Within r²SCAN, the (011) surface of CaLaGa3OS6 in P21 is found to have a specific surface energy of 0.7 J/m².